Simulation summary

| Compound | System | Theory | Remark | Result |
|---|---|---|---|---|
| gas-phase reaction CoCp(CO) + Si(OH)(OSiH3)3 → CoH(OSi(OSiH3)3)Cp(CO) | second reactant: a molecular model of a lone silanol; surface modeled: silica | ωB97X-D3(BJ) | - | distance in the product between the formerly bonded H and O atoms 2.36 Å; Mayer bond order between the formerly bonded H and O atoms in the product 0.00; interatomic distance R(Co-H) of the newly created bond in the product 1.44 Å; Mayer bond index for the Co-H bond formed in the product 0.82; interatomic distance R(Co-O) of the newly created bond in the product 1.88 Å; Mayer bond index for the Co-O bond formed in the product 0.71 |
| gas-phase reaction Mo(cyclo[CH2CHCHCHCHCHCH])(CO)2 + HOSiH2OSiH2OH → MoH(cyclo[CH2CHCHCHCHCHCH])(OSiH2OSiH2OH)(CO)2 | second reactant: a molecular model of a pair of neighbouring silanols; surface modeled: silica | ωB97X-D3(BJ) | a species has a lower, rearranged form | distance in the product between the formerly bonded H and O atoms 3.57 Å; Mayer bond order between the formerly bonded H and O atoms in the product 0.00; interatomic distance R(Mo-H) of the newly created bond in the product 1.70 Å; Mayer bond index for the Mo-H bond formed in the product 0.79; interatomic distance R(Mo-O) of the newly created bond in the product 2.10 Å; Mayer bond index for the Mo-O bond formed in the product 0.54 |
| gas-phase reaction CH3C(O)OH + cyclo[CH2SiH2CH2SiH2] → CH3SiH2CH2SiH2OC(CH3)O | second reactant: a molecular model of a carbosilane ring of two Si; surface modeled: a low-k organosilicate | ωB97X-D3(BJ) | - | distance in the product between the formerly bonded H and O atoms 4.74 Å; Mayer bond order between the formerly bonded H and O atoms in the product 0.00; interatomic distance R(H-C) of the newly created bond in the product 1.10 Å; Mayer bond index for the H-C bond formed in the product 0.93; interatomic distance R(Si-O) of the newly created bond in the product 1.70 Å; Mayer bond index for the Si-O bond formed in the product 1.03 |
| the transition state of the gas-phase reaction Hf(CH3O)3Cp + HOSiH2OSiH2OH → Hf(OSiH2OSiH2OH)(CH3O)2Cp + CH3OH | singlet path; second reactant: a molecular model of a pair of neighbouring silanols; surface modeled: silica | ωB97X-D3(BJ) | - | H···O separation in the nascent bond 1.25 Å; Mayer bond order between the bond-forming H and O atoms 0.41 |
| transition state of the gas-phase reaction Ru(chd)(CO)2 + Si(OH)(CH3)(OSiH3)2 → RuH(OSi(CH3)(OSiH3)2)(chd)(CO)2 | singlet path; second reactant: a molecular model of a silanol beside a methyl; surface modeled: a low-k organosilicate; chd: 1,3-cyclohexadiene | ωB97X-D3(BJ) | - | H-O distance (breaking bond) 1.48 Å; H-O Mayer bond order (breaking bond) 0.20; Ru···H separation in the nascent bond 1.60 Å; Mayer bond order between the bond-forming Ru and H atoms 0.61; Ru···O separation in the nascent bond 2.17 Å; Mayer bond order between the bond-forming Ru and O atoms 0.42 |
| gas-phase reaction MoOF4 + C6H5OH → Mo(OC6H5)(OH)F4 | second reactant: a molecular model of a phenolic hydroxyl; surface modeled: an oxidised carbon mask, or a resist | ωB97X-D3(BJ) | - | distance in the product between the formerly bonded H and O atoms 3.46 Å; Mayer bond order between the formerly bonded H and O atoms in the product 0.00; interatomic distance R(Mo-O) of the newly created bond in the product 1.80 Å; Mayer bond index for the Mo-O bond formed in the product 1.08; interatomic distance R(H-O) of the newly created bond in the product 0.97 Å; Mayer bond index for the H-O bond formed in the product 0.93 |
| the reactant complex of the gas-phase reaction MoO2Br2 + B(OH)(OSiH3)2 → MoO(OB(OSiH3)2)(OH)Br2 | singlet; second reactant: a molecular model of boron's hydroxyl; surface modeled: silica | ωB97X-D3(BJ) | - | d(H–O) for the bond broken by the reaction 0.97 Å; H-O MBO (bond broken on reaction) 0.88; molybdenum–oxygen distance for the bond that the reaction forms 2.58 Å; Mayer bond order of the new Mo–O bond made by the reaction 0.18; hydrogen–oxygen distance for the bond that the reaction forms 2.41 Å; Mayer bond order of the new H–O bond made by the reaction 0.00 |
| CrO2Cl2 + CH3OH → CrO(CH3O)(OH)Cl2 addition transition state in the gas phase | on the singlet surface | ωB97X-D3(BJ) | - | H-O distance (breaking bond) 1.30 Å; H-O Mayer bond order (breaking bond) 0.31; Cr···O separation in the nascent bond 1.99 Å; Mayer bond order between the bond-forming Cr and O atoms 0.71; H···O separation in the nascent bond 1.12 Å; Mayer bond order between the bond-forming H and O atoms 0.59 |
| transition state of the gas-phase reaction Ru(chd)(CO)2 + SiH3OH → RuH(OSiH3)(chd)(CO)2 | singlet path; second reactant: a molecular model of a lone silanol, in its smallest model; surface modeled: silica; chd: 1,3-cyclohexadiene | ωB97X-D3(BJ) | - | H-O distance (breaking bond) 1.50 Å; H-O Mayer bond order (breaking bond) 0.21; Ru···H separation in the nascent bond 1.60 Å; Mayer bond order between the bond-forming Ru and H atoms 0.61; Ru···O separation in the nascent bond 2.16 Å; Mayer bond order between the bond-forming Ru and O atoms 0.46 |
| gas-phase reaction Hf(MeCp)2(CH3)2 + Si(OH)2(OSiH3)2 → Hf(OSi(OH)(OSiH3)2)(MeCp)(CH3)2 + MeCpH | second reactant: a molecular model of a geminal silanol; surface modeled: silica; MeCpH: 1-methylcyclopentadiene | ωB97X-D3(BJ) | - | reacting H-O bond distance in reactant 2 0.96 Å; H–O Mayer bond order in the second reactant (reacting bond) 0.93 |
| transition state of the gas-phase reaction CoCp(CO) + Si(OH)(OSiH3)3 → CoH(OSi(OSiH3)3)Cp(CO) | singlet path; second reactant: a molecular model of a lone silanol; surface modeled: silica | ωB97X-D3(BJ) | - | H-O distance (breaking bond) 1.37 Å; H-O Mayer bond order (breaking bond) 0.27; Co···H separation in the nascent bond 1.48 Å; Mayer bond order between the bond-forming Co and H atoms 0.61; Co···O separation in the nascent bond 1.94 Å; Mayer bond order between the bond-forming Co and O atoms 0.52 |
| reactant complex of the gas-phase protolysis Rh(acac)3 + CH3OH → Rh(CH3O)(acac)2 + Hacac | singlet; Hacac: acetylacetone (enol), acac: acetylacetonate | ωB97X-D3(BJ) | - | hydrogen–oxygen distance for the bond that the reaction forms 1.92 Å; Mayer bond order of the new H–O bond made by the reaction 0.02 |
| gas-phase reaction Mo(CO)5 + Si(OH)2(OSiH3)2 → MoH(OSi(OH)(OSiH3)2)(CO)5 | second reactant: a molecular model of a geminal silanol; surface modeled: silica | ωB97X-D3(BJ) | - | distance in the product between the formerly bonded H and O atoms 3.65 Å; Mayer bond order between the formerly bonded H and O atoms in the product 0.00; interatomic distance R(Mo-H) of the newly created bond in the product 1.71 Å; Mayer bond index for the Mo-H bond formed in the product 0.69; interatomic distance R(Mo-O) of the newly created bond in the product 2.08 Å; Mayer bond index for the Mo-O bond formed in the product 0.59 |
| encounter complex of MoOF4 and Si(OH)(OSiH3)3 on the gas-phase pathway to Mo(OSi(OSiH3)3)(OH)F4 | singlet; second reactant: a molecular model of a lone silanol; surface modeled: silica | ωB97X-D3(BJ) | - | d(H–O) for the bond broken by the reaction 0.97 Å; H-O MBO (bond broken on reaction) 0.91; molybdenum–oxygen distance for the bond that the reaction forms 2.18 Å; Mayer bond order of the new Mo–O bond made by the reaction 0.36; hydrogen–oxygen distance for the bond that the reaction forms 2.49 Å; Mayer bond order of the new H–O bond made by the reaction 0.00 |
| reactant complex of the gas-phase reaction CoCp(CO) + Si(OH)(OSiH3)3 → CoH(OSi(OSiH3)3)Cp(CO) | triplet; second reactant: a molecular model of a lone silanol; surface modeled: silica | ωB97X-D3(BJ) | - | d(H–O) for the bond broken by the reaction 0.96 Å; H-O MBO (bond broken on reaction) 0.92; cobalt–hydrogen distance for the bond that the reaction forms 2.82 Å; Mayer bond order of the new Co–H bond made by the reaction 0.00; cobalt–oxygen distance for the bond that the reaction forms 2.38 Å; Mayer bond order of the new Co–O bond made by the reaction 0.12 |